First-principles data

crystal	space group	case	theory	remark	result
bare Ir(111)	-	C atom (in C10H9Co2O4; bonded to 3 H and C; one of 3 alike) of reacted dicobalt hexacarbonyl tert-butylacetylene (split into C10H9Co2O4 (on Ir), 2 × CO (on Ir) and H (on Ir)), coverage 0.63 per nm²	RPBE ΔSCF on r2SCAN+rVV10 geometries	not checked against measurements; other products may be lower; a charge-transfer final state, so the main line may lie higher	core-level C 1s binding-energy shift (relative to C bonded to 3 H and C in gaseous CCTBA, after adding the adsorbate-free surface's work function) -1.39 eV
hydroxylated (0001) surface of α-Al2O3 with a bridging OH density of 15.3 nm⁻²	-	C atom (in a molecule with no bond to the surface; bonded to 2 H and 2 C) of intact adsorbed (2,4-dimethylpentadienyl)(ethylcyclopentadienyl)ruthenium, coverage = 0.73/nm2	PBEsol ΔSCF on r2SCAN+rVV10 geometries	not checked against measurements	core-level C 1s binding-energy shift (relative to C bonded to 2 H and 2 C in gaseous Ru(EtCp)(dmpd)) -0.80 eV
bare monoclinic HfO2(-111)	-	C atom (in C2H5; bonded to 3 H and C) of the adsorbed product of the step GaEt3 → GaEt2* + Et*, coverage 0.76 per nm²	PBEsol ΔSCF on r2SCAN+rVV10 geometries	not checked against measurements; the product may have lower forms	C 1s binding energy shift relative to C bonded to 3 H and C in gas-phase GaEt3 -1.02 eV
4H-SiC	P63mc	N on C's site next to Ti on Si's site, 4H polytype, charge +1, on the C site with 4 Si at 1.88 to 1.90 Å and the Si site with 4 C at 1.88 to 1.89 Å, atom: C with 3 Si at 1.87 to 1.88 Å and 1 Ti at 1.98 Å, 2.0 Å from the defect	PBEsol ΔSCF on r2SCAN geometries	such values missed their lab check	C 1s binding energy shift with respect to the corresponding site in the pristine bulk 0.03 eV; C 1s core-level shift with respect to the site-averaged pristine bulk value 0.01 eV